adsorbate-free hexagonal-phase La2O3(0001), ordered monolayer of the carboxylic acid C7H6O2 (R-COOH → RCOO* + H*, R = phenyl, H* on a surface anion), 3.74 molecules per square nanometre, with 2 in the computational cell | r2SCAN+rVV10 on rev-vdW-DF2 geometries (remark: not checked against measurements; includes a rearrangement of the surface) | average reaction energy per adsorbate (uncoated surface and gas as reference, negative = favourable): -2.44 eV